{"compound": "Mo(110), with half a layer of O in threefold hollows (2×1)", "system": "surface Mo atom (bonded to O and 10 Mo, and to F of the adsorbate; 1.1 Å below the adsorbate-free surface's top heavy atom; one of 4 alike) beside reacted F2 (split into 2 × F (on Mo)), coverage 0.89 per nm²", "method": "PBEsol ΔSCF on r2SCAN+rVV10 geometries", "remark": "its lab check passed, but had no case like this; other products may be lower", "core-level Mo 3d5/2 binding energy (from the Fermi level, calibrated to one measured line) [eV]": 228.08, "core-level Mo 3d5/2 binding-energy shift (relative to the substrate's own line) [eV]": 0.19}